Zn diffusion along the Σ11 [1-10] symmetric tilt boundary with a (113) boundary plane in fcc Ir by r2SCAN (remark: this method missed its lab check) => E(substitutional Zn) − E(most stable Zn state there) 0.00 eV, energy of the Zn_Ir–V_Ir pair relative to the most stable Zn state there 1.24 eV
Zn diffusion along the coincidence interface of Cu(111) with bcc Ta(110), matched at 14:10 surface cells, rotated by 10.2°, Ta strained by 3.1% and -2.7% by RPBE (remark: the same calculation in r2SCAN missed its lab check; an idealized interface) => E(substitutional Zn) − E(most stable Zn state there) 0.00 eV, energy of the Zn_Cu–V_Cu pair relative to the most stable Zn state there 0.52 eV